## Bi8TeSe5 [P2/m]
LDA results
remark: doubtful: it includes the strain energy of another functional's geometry
mixing energy relative to Bi4Te3 and Bi4Se3 in the R-3m structure: 11.28 meV/atom

## Mg2Ge, thin (111)-oriented layer, approx. thickness 11 Å, Sn instead of the outermost Mg
PBEsol results
electron work function: 3.96 eV